At the PET-OMAD-S+D3(BJ) (machine-learned potential) level, a 2D sheet of ordered In0.5Ga0.5Se0.75Te0.25 [Pm] (2 layers thick) shows an energy of cleavage of 0.53 J/m2. At the DFT (r2SCAN) level, FeCoNi4(110) [Pmm2] (4.0 Å slab) shows a net magnetic moment μ of 1.36 μ_B/atom. At the DFT (PBEsol) level, Cr_In in corundum-type In2S3 (1 of 12 replaced) shows a net spin magnetic moment per cell of 2.997 μ_B and a highest spin moment of any atom of 2.755 μ_B. At the DFT (r2SCAN) level, Na_Hf in HfTe3 [P21/m] (1 of 8 replaced) (remark: doubtful: it includes the strain energy of another functional's geometry) shows an energy of substitution of 2.49 eV. At the HSE03 level, Hg3STe2(100) [Cmc21] (13.4 Å slab) shows an IP of 5.47 eV. According to hybrid DFT (HSE06), Mg2TaN3(010) [C2/m] (4.6 Å slab) has a theoretical band-gap energy of 0.27 eV. At the hybrid DFT (HSE06) level, the (010) surface of VPd5 [Cmmm] (11.4 Å film) shows a DOS within ~0.2 eV of E_F of 0.527 states/eV per atom, an electron spin polarization in an energy window around E_F of 21.96 % and a highest spin moment of any atom of 1.923 μ_B. According to HISS, MnCo4Al5 [P4/mmm] has a DOS within ~0.2 eV of E_F of 0.253 states/eV per atom, an electron spin polarization in an energy window around E_F of -18.79 % and a highest spin moment of any atom of 3.416 μ_B. According to PET-OMat-S (machine-learned potential), HfSb [P213] has a polycrystalline shear modulus in the Voigt-Reuss-Hill approximation of 43.99 GPa, a Young's modulus E in the Hill approximation of 116.1 GPa, a second-order elastic constant C11 of 195.9 GPa, a second-order elastic constant C12 of 62.93 GPa, a second-order elastic constant C44 of 33.17 GPa and a Poisson's ratio ν_H in the Hill approximation of 0.320. At the hybrid DFT (HSE06) level, Au2GaTe3(010) [Cc] (6.6 Å slab) shows a theoretical band-gap energy of 0.00 eV. At the hybrid DFT (HSE06) level, RbLi2YCl6(11-20) [R-3] (9.7 Å slab) shows a theoretical minimum direct band gap of 5.954 eV. According to DFT (PBEsol), neutral In_Ga (site 2 of 3) in ordered In0.5Ga0.375Al0.125P [Pm] (relative to the pure elements, supercell of 32 atoms) has an E_f of 0.44 eV.